DFT results

formula; space group; system; method; remark; result
(110)-oriented half-Heusler NaCdAs surface; -; d_slab = 4.6 Å; DFT (r2SCAN); -; electron affinity (EA) 2.6 eV
PtGaGe; No. 216; neutral antisite Ge on the Ga sublattice (Ge_Ga), supercell size: 24 atoms; DFT-PBEsol; -; near-Fermi-level density of states (DOS, window half-width ≈ 0.4 eV) 0.296 states/eV per atom
In4AlP3SbAs; Cm; -; MACE-MPA-0 (machine-learned potential); -; formation enthalpy -0.2 eV per atom
TaMnNi3Rh3; No. 38; -; PBEsol+SOC; -; net spin moment 0.5 μ_B/atom
SrMgZn2Si2; P-3m1; (11-20) surface, 8.4 Å film; hybrid DFT (HSE06); doubtful; electron affinity (EA) 3.2 eV
(100)-oriented Sn2HgBi2 surface; No. 2; d_slab = 4.4 Å; DFT (LDA); doubtful; electron work function 4.2 eV
(001)-oriented Ag4ZnIn2 surface; No. 12; d_slab = 14.6 Å; DFT-PBEsol; doubtful; near-Fermi-level density of states (DOS, window half-width ≈ 0.2 eV) 0.319 states/eV per atom
LaIr2GeP; P4/nmm; (100) surface, 6.2 Å film; HISS+SOC; -; calculated band gap 0.0 eV